First-principles data

Formula  Symmetry  Case  Functional  Remark  Result
CuSrSF  P4/nmm  (100) surface, 13.6 Å thin film  r²SCAN+D4  -  electron affinity χ 1.71 eV
Hf2PdSi2  P4/mbm  Zr substituting for Hf, 1 in 12  DFT-PBEsol  -  substitution energy E<sub>sub</sub> -0.19 eV
HfTiVSe6  -  sheet  DFT-PBEsol  -  electron work function 5.34 eV
Fe4TeSe3S4  Cm  -  DFT-r2SCAN  -  average distance from Se to its 4 nearest neighbors 2.379 Å; average distance from Te to its 4 nearest neighbors 2.451 Å
Ba<sub>2</sub>As  Fm-3m  (110) surface, 16.4 Å thin film  r²SCAN+SOC  doubtful: it includes the strain energy of another functional's geometry  surface formation energy 0.49 J/m2
caesium hexachloroosmate (Cs<sub>2</sub>OsCl<sub>6</sub>)  Fm-3m  (111) surface, 11.7 Å thin film  DFT-r2SCAN  -  surface formation energy 0.08 J/m2
Cs<sub>2</sub>GeBr<sub>6</sub>  Fm-3m  (110) surface, 3.8 Å thin film  PBEsol+D3  -  electron affinity χ 4.43 eV
Mg4Al7Ge  C2  middle pair  DFT-r2SCAN  doubtful  E<sub>int</sub> of the pair (< 0 for attraction) 0.028 eV